Computed values

3C-silicon carbide (No. 216), I substituting for C (I_C), q = +1, defect density 1×10²⁰ cm⁻³, without phonon-carrier scattering by HSE06 (partly with r2SCAN force constants) + T-matrix and Boltzmann transport (remark: the same calculation in r2SCAN missed its lab check on dopants that give free carriers; may not be converged in the phonon mesh; from a small supercell, whose images affect the defect strongly) -> lattice thermal conductivity at 300 K (with only the defect's mass change) 194 W/(m K)